Relaxed structures from a DFT study of B on C's site next to Mg on C's site in C (Fd-3m)

They can include metastable forms, forms that only their symmetry keeps from distorting, and reference structures, such as a clean host or a free molecule. Many lattices were held, and may come from another functional. Learned potentials proposed many of the starting structures, and made any amorphous part.

A supercell with the defect (1 B, 214 C and 1 Mg atoms, net moment 1 μB), relaxed in HSE06:
216
Lattice="0 0 10.6793 0 -10.6793 0 10.6793 0 0" pbc="T T T"
C 5.781 -8.454 0.447
C 4.007 -6.675 0.444
C 7.561 -6.672 0.448
C 2.229 -4.896 0.448
C 5.784 -4.895 0.446
C 9.343 -4.892 0.448
C 4.007 -3.117 0.447
C 7.564 -3.117 0.446
C 5.785 -1.339 0.448
C 0.447 -10.237 0.452
C 4.019 -10.238 0.459
C 7.55 -10.24 0.46
C 2.235 -8.457 0.453
C 9.337 -8.446 0.468
C 0.452 -6.659 0.46
C 0.449 -3.135 0.465
C 2.231 -1.344 0.458
C 9.346 -1.346 0.456
C 3.123 -9.345 1.34
C 6.668 -9.344 1.34
C 10.235 -9.345 1.34
C 1.34 -7.563 1.338
C 4.895 -7.564 1.335
C 8.448 -7.558 1.344
C 3.118 -5.785 1.334
C 6.673 -5.783 1.336
C 10.234 -5.778 1.341
C 1.337 -4.013 1.344
C 4.895 -4.005 1.336
C 8.454 -4.005 1.336
C 3.119 -2.229 1.341
C 6.675 -2.227 1.335
C 10.235 -2.234 1.343
C 1.339 -0.449 1.34
C 4.901 -0.447 1.341
C 8.453 -0.45 1.339
C 2.228 -10.235 2.226
C 5.785 -10.235 2.225
C 9.343 -10.235 2.226
C 0.447 -8.452 2.225
C 4.009 -8.453 2.224
C 7.561 -8.453 2.227
C 2.229 -6.671 2.223
C 5.784 -6.673 2.224
C 9.343 -6.67 2.227
C 0.448 -4.894 2.225
C 4.006 -4.894 2.225
C 7.564 -4.894 2.225
C 2.228 -3.117 2.228
C 5.784 -3.115 2.226
C 9.343 -3.119 2.226
C 0.446 -1.338 2.227
C 4.007 -1.337 2.228
C 7.562 -1.338 2.225
C 1.339 -9.342 3.111
C 4.901 -9.344 3.109
C 8.452 -9.343 3.111
C 3.12 -7.561 3.109
C 6.673 -7.563 3.114
C 10.236 -7.559 3.11
C 1.337 -5.776 3.106
C 4.895 -5.783 3.114
C 8.453 -5.783 3.114
C 3.117 -4.003 3.116
C 6.674 -4.005 3.114
C 10.234 -4.009 3.11
C 1.337 -2.227 3.114
C 4.894 -2.225 3.116
C 8.451 -2.229 3.111
C 3.118 -0.445 3.114
C 6.669 -0.447 3.11
C 10.235 -0.446 3.112
C 0.447 -10.233 4
C 4.017 -10.231 3.992
C 7.552 -10.234 3.991
C 5.784 -8.452 4.001
C 9.345 -8.452 3.999
C 2.231 -8.447 3.992
C 0.449 -6.654 3.984
C 4.007 -6.672 4.003
C 7.564 -6.673 4.002
C 2.228 -4.891 4.002
C 5.784 -4.894 4.004
C 9.343 -4.893 4
C 0.446 -3.126 3.993
C 4.005 -3.113 4.006
C 7.563 -3.115 4.004
C 2.225 -1.333 4.005
C 5.782 -1.336 4.004
C 9.341 -1.34 3.994
C 3.137 -9.345 4.869
C 6.668 -9.344 4.888
C 10.241 -9.338 4.881
C 4.898 -7.562 4.89
C 8.455 -7.563 4.889
C 1.335 -7.528 4.856
C 3.119 -5.778 4.891
C 6.675 -5.784 4.892
C 10.235 -5.776 4.885
C 1.337 -4.005 4.892
C 4.894 -4.003 4.894
C 8.451 -4.008 4.89
C 10.234 -2.25 4.869
C 3.113 -2.222 4.897
C 6.669 -2.228 4.892
C 1.336 -0.438 4.89
C 4.894 -0.445 4.893
C 8.429 -0.449 4.865
C 0.473 -8.413 5.738
C 2.24 -10.211 5.762
C 5.782 -10.234 5.782
C 9.324 -10.242 5.753
C 7.557 -8.455 5.774
C 4.012 -8.45 5.778
C 2.231 -6.662 5.776
C 5.785 -6.672 5.781
C 9.346 -6.663 5.773
C 0.446 -4.892 5.781
C 4.007 -4.891 5.782
C 7.562 -4.894 5.781
C 2.225 -3.114 5.786
C 5.782 -3.115 5.783
C 9.341 -3.125 5.779
C 0.441 -1.354 5.764
C 4 -1.331 5.788
C 7.555 -1.339 5.78
C 1.449 -9.205 6.525
C 10.08 -0.608 6.509
C 4.894 -9.344 6.672
C 8.438 -9.345 6.661
C 6.67 -7.563 6.67
C 3.14 -7.538 6.672
C 10.239 -7.543 6.653
C 1.339 -5.779 6.671
C 4.901 -5.778 6.672
C 8.453 -5.78 6.669
C 3.118 -4.005 6.674
C 6.669 -4.009 6.673
C 10.235 -4.007 6.673
C 8.43 -2.253 6.67
C 1.336 -2.228 6.681
C 4.894 -2.226 6.675
C 3.108 -0.44 6.68
C 6.67 -0.447 6.672
C 2.248 -8.429 7.537
C 9.312 -8.416 7.516
C 4.002 -10.235 7.564
C 7.559 -10.235 7.563
C 5.782 -8.453 7.562
C 0.447 -6.667 7.561
C 4.019 -6.661 7.56
C 7.549 -6.659 7.558
C 2.228 -4.893 7.564
C 5.785 -4.894 7.563
C 9.343 -4.893 7.563
C 0.447 -3.119 7.565
C 4.017 -3.127 7.567
C 7.553 -3.127 7.564
C 2.241 -1.357 7.588
C 9.325 -1.365 7.556
C 5.782 -1.337 7.565
Mg 0.295 -10.086 7.713
C 3.113 -9.35 8.449
C 1.35 -7.547 8.449
C 6.669 -9.345 8.454
C 4.895 -7.563 8.453
C 8.421 -7.529 8.461
C 3.123 -5.779 8.453
C 6.668 -5.779 8.454
C 10.235 -5.779 8.453
C 1.339 -4.008 8.456
C 4.901 -4.01 8.454
C 8.452 -4.008 8.455
C 3.137 -2.25 8.453
C 6.669 -2.231 8.454
C 10.241 -2.237 8.46
C 8.438 -0.458 8.454
C 4.894 -0.447 8.455
C 1.449 -0.593 8.595
B 9.891 -8.999 8.8
C 5.782 -10.236 9.345
C 4.003 -8.457 9.341
C 2.235 -6.667 9.341
C 5.781 -6.672 9.345
C 0.447 -4.894 9.346
C 4.009 -4.895 9.346
C 7.561 -4.892 9.346
C 5.784 -3.119 9.346
C 9.345 -3.12 9.346
C 4.013 -1.341 9.349
C 7.557 -1.345 9.344
C 2.249 -10.262 9.371
C 9.312 -10.282 9.383
C 0.493 -8.418 9.381
C 7.543 -8.447 9.352
C 9.337 -6.652 9.352
C 2.231 -3.127 9.352
C 0.474 -1.381 9.386
C 4.895 -9.346 10.236
C 3.118 -7.566 10.233
C 6.665 -7.559 10.239
C 1.34 -5.781 10.235
C 4.895 -5.785 10.235
C 8.448 -5.775 10.24
C 3.12 -4.01 10.237
C 6.674 -4.005 10.235
C 10.236 -4.009 10.239
C 4.898 -2.229 10.237
C 8.455 -2.23 10.236
C 6.671 -0.449 10.235
C 1.351 -9.35 10.252
C 8.421 -9.337 10.27
C 10.228 -7.529 10.269
C 1.335 -2.263 10.27
C 10.24 -0.466 10.256
C 3.14 -0.447 10.261
